DFT results

Mn6In3GaAl2 (Cm) by r2SCAN -> formation energy from the elements -0.09 eV/atom
monoclinic yttrium oxide by PBEsol -> formation energy from the elements -3.63 eV/atom [experiment: Y2O3 (Ia-3): formation enthalpy = -1906.7 kJ/mol]
TaAu5 (No. 189), (10-10) facet, 17.1 Å thin film by HSE06 (remark: doubtful: it includes the strain energy of another functional's geometry) -> γ_surf 1.39 J m⁻²
thiodithiazyl dichloride (No. 4), isolated sheet, 1L by HSE03 (remark: doubtful) -> E_vac − E_VBM 6.65 eV
TiAl3 (C2/m), Zr substituting for Ti, 1 in 9 by r2SCAN -> energy of substitution 0.27 eV
Ti2CuPt2 (No. 42) by PBEsol -> lattice constant a 3.933 angstrom, unit-cell edge length b 3.932 angstrom, cell length c 18.60 angstrom, crystal density 12.69 g cm⁻³, mean distance to the closest neighbouring atom 2.685 angstrom, mean interatomic distance between platinum and its 12 nearest neighbouring atoms 2.736 angstrom
IGZO (No. 160), Lu substituting for In (LuIn), 1 of 4 replaced by LDA -> calculated width of the largest electronic gap close to EF 1.466 eV, calculated E_gap (HOMO-LUMO) 1.466 eV [experiment: undoped InGaZnO4 (phase not stated): band gap = 3.4 eV]
Rb2PdI2Br4 (No. 139), Cl substituting for Br (ClBr), 1 of 16 replaced by MS1 (remark: doubtful: it includes the strain energy of another functional's geometry) -> energy of substitution -0.24 eV
Li3CeSb2 (No. 164) by r2SCAN -> calculated Eg 0.44 eV
CsCl-type ruthenium aluminide, Y substituting for Ru (YRu), 1 of 16 replaced by LDA -> N(E) within ~0.4 eV of EF 0.769 states/eV per atom
MgPbSe2 (No. 160), (11-20) facet, 12.0 Å thin film by HSE06 -> electron affinity (EA) 2.95 eV
LaAuAs (No. 194), (11-20) facet, 8.8 Å thin film by vdW-DF -> N(E) within ~0.2 eV of EF 0.538 states/eV per atom
rutile-type iridium oxide, Sc substituting for Ir (ScIr), 1 of 8 replaced by WC -> N(E) within ~0.4 eV of EF 0.472 states/eV per atom
RhIn4 (No. 123), (001) facet, 6.0 Å thin film by r2SCAN -> vacuum work function 4.17 eV
WTiO4 (No. 26) by optB88-vdW -> N(E) within ~0.4 eV of EF 0.477 states/eV per atom
RuAl2 (No. 70), (010) facet, 8.0 Å thin film by LDA (remark: doubtful: it includes the strain energy of another functional's geometry) -> γ_surf 2.66 J m⁻²
VMnGa (No. 107), (110) facet, 12.6 Å thin film by PBEsol -> calculated Eg 0.00 eV
SrO3 (No. 41) by PBEsol -> average volume per atom 14.0 A^3/atom
ZrAl2Si (No. 139) by vdW-DF-C09 -> N(E) within ~0.2 eV of EF 0.428 states/eV per atom, ⟨vF⟩ 5.049 10⁵ m/s
Ti5Ru4Pd (No. 123) by r2SCAN -> lattice constant a 3.082 angstrom, cell length c 15.41 angstrom, crystal density 8.505 g cm⁻³, mean distance to the closest neighbouring atom 2.653 angstrom, minimum interatomic distance 2.630 angstrom
SrRuP (P4/nmm) by r2SCAN -> lattice constant a 4.020 angstrom, cell length c 9.080 angstrom
MoGaO4 (No. 109), (110) facet, 9.2 Å thin film by r2SCAN -> N(E) within ~0.2 eV of EF 0.090 states/eV per atom, spin polarisation near the Fermi level 99.79 %, largest local spin magnetic moment μ_spin 0.954 μ_B
SrPdAuSi2 (No. 119), (100) facet, 4.3 Å thin film by GAM (remark: doubtful: it includes the strain energy of another functional's geometry) -> γ_surf 0.76 J m⁻²
V3CoNi2Si3 (No. 156), neutral Si-site vacancy (v(Si)) (site 2 of 3), 36-atom simulation cell, with respect to the elemental phases by SevenNet-0 (machine-learned potential) -> energy of formation 2.54 eV